DFT-PBE run on TbCoGa5 (P4/mmm), +3.6% biaxial strain in the (100) plane, other dimensions held finished: net moment = 0.81 μB per atom
DFT-PBE run on AgInBi2O7 (I-4m2), at 2.5 GPa finished: density of states within about 0.4 eV of the Fermi level = 0.194 states/eV per atom
MACE-MPA-0 (machine-learned potential) run on Ge1 O4 Si1 (C2, no. 5), ε_[001] = -3%, uniaxial finished: volume = 16.1 Å³ per atom
DFT (r2SCAN) run on C1 Si3 (P-4m2, no. 115) finished: volume = 14.7 Å³ per atom
DFT (r2SCAN) run on O9 Pb1 Sr2 Ti3 (P4/mmm, no. 123), 8 GPa (remark: doubtful) finished: hole mass (harmonic mean over directions) = 1.378 m_e
CHGNet 0.3.0+D3(BJ) (machine-learned potential) run on ZrSnSSe3 (P3m1), +2% biaxial strain in the (0001) plane, other dimensions held finished: energy relative to the unstrained cell = 4.937 meV/atom, mean in-plane stress, positive in tension = 1.601 GPa
DFT-PBE run on W2SeTe3 (P3m1) finished: calculated band gap = 0.45 eV
SevenNet-l3i5+D3(BJ) (machine-learned potential) run on MnFe2Al (R-3m) finished: volume = 11.1 Å³ per atom